Calculated properties

## Li2HOCl [Pnma], +1.2% biaxial strain in the (001) plane
DFT (PBEsol) results
remark: doubtful
directionally averaged hole effective mass (harmonic mean): 4.842 m_e

## Sc2AlN3 [Immm], (001)-plane biaxial strain: +1.5%
DFT (PBEsol) results
directionally averaged hole effective mass (harmonic mean): 0.429 m_e
energy relative to the unstrained structure: 6.928 meV per atom
avg. in-plane stress (+ = tension): 7.240 GPa

## zirconium germanate [Pmn21], (100)-plane biaxial strain: +3%
r2SCAN meta-GGA results
directionally averaged hole effective mass (harmonic mean): 1.997 m_e
energy relative to the unstrained structure: 21.28 meV per atom
avg. in-plane stress (+ = tension): 10.09 GPa

## GeSiN2O [Cm], [100] axis strained uniaxially by -3%
DFT (PBE) results
remark: doubtful
directionally averaged hole effective mass (harmonic mean): 3.528 m_e

## InAlO3 [R3]
r2SCAN meta-GGA results
remark: doubtful
directionally averaged hole effective mass (harmonic mean): 3.337 m_e

## YScSi2O7 [C2]
DFT (PBEsol) results
directionally averaged hole effective mass (harmonic mean): 2.361 m_e

## Pb3Ti2O7 [I4/mmm], on the lattice of Pb3Zr2O7
DFT (PBEsol) results
remark: doubtful
directionally averaged hole effective mass (harmonic mean): 0.670 m_e

## Zn2Ge2AsP3 [C2], at 3 GPa
DFT (PBEsol) results
directionally averaged hole effective mass (harmonic mean): 0.184 m_e

## MgCd4Te5 [Imm2]
DFT (PBE) results
directionally averaged hole effective mass (harmonic mean): 0.202 m_e

## Cu3TeS3Cl [R3m], (0001)-plane biaxial strain: +2%
DFT (PBEsol) results
remark: doubtful
directionally averaged hole effective mass (harmonic mean): 0.665 m_e

## α-quartz-type carbon dioxide, P = 5 GPa
GLLB-SC results
remark: doubtful
directionally averaged hole effective mass (harmonic mean): 2.042 m_e

## MgZnSn2O6 [R3]
DFT (PBEsol) results
directionally averaged hole effective mass (harmonic mean): 2.028 m_e
shear modulus (VRH average): 63.47 GPa
aggregate Young's modulus Y (VRH): 167.6 GPa
elastic tensor component C11: 289.1 GPa
elastic tensor component C12: 135.8 GPa